We ran r2SCAN meta-GGA on monoclinic SrSnNbN3 in P2_1/c and found that its theoretical E_gap is 0.69 eV.